At the r2SCAN level, monoclinic Li2Cu5Zn5 (C2/m, no. 12) shows an atomic volume of 12.5 Å³ per atom.
At the r2SCAN level, Ruddlesden–Popper Ba3Sn2O7 shows a phonon thermal conductivity κph in the direction where it is highest, from the Boltzmann equation with r2SCAN at room temperature of 6.30 W/m·K.
At the r2SCAN level, triclinic ordered CuGa0.5Al0.5Se0.5S1.5 (P1, no. 1) shows a phonon thermal conductivity κph in the direction where it is highest, from the Boltzmann equation with r2SCAN at room temperature of 7.66 W/m·K.
At the HSE06+D3 level, trigonal CdIn2Se4 (P-3m1, no. 164) shows a magnetization M of 0.00 μB/atom.
At the r2SCAN level, orthorhombic Ti2BN (Cmcm, no. 63) shows a magnetization M of 0.00 μB/atom.
According to r2SCAN, alpha-BaZn2As2 (Pnma, no. 62) has a phonon thermal conductivity κph in the direction where it is highest, from the Boltzmann equation with r2SCAN at room temperature of 2.95 W/m·K.
According to Boltzmann equation in r2SCAN+rVV10, CdP4 (P21/c) has a ratio of coherence conductivity κc to total lattice thermal conductivity κL at room temperature (BTE with the r2SCAN functional) of 9.60 %, a r2SCAN Boltzmann-transport lattice thermal conductivity anisotropy (highest/lowest direction) at room temperature of 1.80, a smallest principal value of the lattice thermal conductivity tensor at room temperature from the Boltzmann transport equation with r²SCAN of 0.95 W/m·K, a r2SCAN BTE mode-averaged phonon linewidth normalized by frequency at room temperature of 4.75 % and an average κL at room temperature (BTE, r2SCAN) of 1.37 W/m·K.
According to r2SCAN, rhombohedral Mg4Zr3 (R-3m, no. 166) has a color coordinate difference a* − b* of -0.9.
At the r2SCAN, for the best-conducting or the mean polarisation level, Pd3Zn10 (Cm) shows an Epl of the lowest plasmon mode (best-conducting or average polarization) of 13.19 eV.
According to HSE06, triclinic AuSc3O6 (P-1, no. 2) has an atomic volume of 11.4 Å³ per atom.
At the r2SCAN+rVV10, from the optical spectrum level, YSi3 (I4/mmm) shows a free-carrier plasma energy of 4.26 eV.
According to r2SCAN+U, cubic BaCu3Sn4O12 (Im-3, no. 204) has an atomic volume of 11.6 Å³ per atom.
At the revTPSS level, antiperovskite Co3CuN shows a formation energy from the elements of 0.08 eV per atom.
At the r2SCAN level, the monoclinic Sc5S6(131) surface (C2/m, no. 12) shows a work function Φ of 3.14 eV.
At the r2SCAN, of the electrons alone, at long wavelengths level, Sr3Ga2O6 (I4/mmm) shows a birefringence δ of 0.080 and a n of 1.949.
According to linear response in r2SCAN, B2 NiGa (spin-orbit: if heavy) has an EPC constant λ of 0.48.
According to r2SCAN, tetragonal MnCo2Ga4 (P4/mmm, no. 123) has a shear modulus of elasticity of 66 GPa and a modulus of elasticity of 165 GPa.
At the r2SCAN level, monoclinic Zr5Re (C2/m, no. 12) shows a magnetization M of 0.00 μB/atom.
According to r2SCAN, stannite Cu2ZnGeS4 has a mean sound velocity (Debye average) of 3.21 km s⁻¹, a fastest elastic wave speed in any crystal direction of 5.87 km s⁻¹, a speed of the slowest acoustic mode in its slowest direction of 2.25 km s⁻¹, a polycrystalline acoustic impedance of 24.2 MRayl and a Cahill's glass limit of the phonon thermal conductivity at room temperature of 0.81 W/m·K.
At the r2SCAN level, tetragonal RbBa4Sb3O (I4/mcm, no. 140) shows a magnetization M of 0.00 μB/atom.
At the r2SCAN+rVV10 level, rhombohedral Cs3Ag3As2 (R-3m, no. 166) shows a shear modulus of elasticity of 9 GPa and a modulus of elasticity of 24 GPa.
At the r2SCAN+U level, AgCrF6 (P-1) shows a mass per unit volume of 4.41 g/cm^3 and an energy relative to competing phases of -27 meV per atom.
At the AMSET (r2SCAN's bands fitted to HSE06's, with spin-orbit coupling) level, monoclinic Sc2SeS2 (C2/m, no. 12) (temperature: 300, bands: hse06, carriers: holes, doping: 19) shows a p-type Seebeck coefficient S (10¹⁹ cm⁻³, 300 K, AMSET) of 166 μV/K, an AMSET power factor S²σ at optimal hole doping at room temperature of 5.7 μW/(cm K²), a doping-optimised p-type AMSET power factor along the most favourable axis at room temperature of 8.5 μW/(cm K²), a p-type power factor anisotropy at room temperature (AMSET, best-axis peak over worst-axis value at the same doping) of 2.2 and a maximum p-type thermoelectric figure of merit at room temperature (assumed κL) of 0.14.
According to Meep, on PBEsol, orthorhombic Nd2Rh3Al9 (Cmcm, no. 63) (gap: HSE06, wavelength: 365, period: 100, width: 30, height: 150) has a wire grid polarizer contrast ratio at 365 nm of 35.6 dB and a wire grid polarizer transmission (365 nm) of 65 %.